| Formula | Functional | Shortest interfacial contact distance [Å] | Interface dipole barrier [eV] |
|---|---|---|---|
| film of Nb(100) [Im-3m] on BiGaO<sub>3</sub>(001) [Pcca] | r2SCAN+rVV10 | 1.99 | -1.04 |